First-principles data

In-site-doped InAs (F-43m) with 2.8×10²⁰ Hg atoms per cm³ (1.56% of that sublattice), periodic array of neutral dopants, at the undoped r2SCAN+rVV10 lattice, no spin-orbit coupling by LAK on r2SCAN geometries (remark: not checked against measurements) → root-mean-square matrix element for hole scattering by dopants, multiplied by the cell volume, at wavevector transfer 0.45 Å⁻¹ and 0.17 eV from the band edge 71 eV Å³
BAs (F-43m) with C on 1.56% of the As sites (5.7×10²⁰ cm⁻³), periodic array of neutral dopants, at the undoped r2SCAN lattice, no spin-orbit coupling by TASK on r2SCAN geometries (remark: not checked against measurements) → root-mean-square matrix element for hole scattering by dopants, multiplied by the cell volume, at wavevector transfer 0.57 Å⁻¹ and 0.35 eV from the band edge 15 eV Å³
c-Si (Fd-3m) containing 1.5×10²¹ Zn atoms per cm³ on lattice sites (3.12 at.%), periodic array of neutral dopants, at the undoped r2SCAN lattice, no spin-orbit coupling by LAK on r2SCAN geometries (remark: not checked against measurements) → root-mean-square matrix element for hole scattering by dopants, multiplied by the cell volume, at wavevector transfer 0.82 Å⁻¹ and 0.32 eV from the band edge 200 eV Å³